{"formula": "Ge2NbO8Sc", "sg": "I-4", "case": "neutral vacant germanium site (site 1 of 2), vs. pure elements, 24 atoms/cell", "xc": "DFT-PBE", "remark": "doubtful: it includes the strain energy of another functional's geometry", "E_f [eV]": 9.8}
{"formula": "LiBO2", "sg": "I-42d", "case": "neutral O vacancy, 32-atom cell, from the pure elements", "xc": "DFT-PBEsol", "E_f [eV]": 6.9}
{"formula": "Se3TeW2", "sg": "P3m1", "case": "neutral tellurium-on-tungsten antisite (next to 3 Se and 3 Te), vs. pure elements, 24 atoms/cell", "xc": "DFT (LDA)", "remark": "doubtful: it includes the strain energy of another functional's geometry", "E_f [eV]": 3.6}
{"formula": "CoMnNi6", "sg": "P4/mmm", "case": "neutral vacant cobalt site, vs. pure elements, 32 atoms/cell", "xc": "MACE-MPA-0 (machine-learned potential)", "E_f [eV]": 1.3}
{"formula": "GeSi7", "sg": "P-43m", "case": "neutral Si-on-Ge antisite, 32-atom cell, Ge-rich", "xc": "DFT-PBE", "E_f [eV]": -0.1}
{"formula": "AuNa2Sn", "sg": "F-43m", "case": "neutral interstitial oxygen, vs. pure elements, 32 atoms/cell", "xc": "DFT-r2SCAN", "remark": "doubtful: it includes the strain energy of another functional's geometry", "E_f [eV]": -1.9}
{"formula": "AsGaSc2Ta2", "sg": "F222", "case": "neutral gallium-on-arsenic antisite, vs. pure elements, 36 atoms/cell", "xc": "SevenNet-l3i5 (machine-learned potential)", "E_f [eV]": 1.2}
{"formula": "TaTe4W", "sg": "P-6m2", "case": "neutral vacant tantalum site, vs. pure elements, 24 atoms/cell", "xc": "optB88-vdW", "remark": "doubtful: it includes the strain energy of another functional's geometry", "E_f [eV]": 1.6}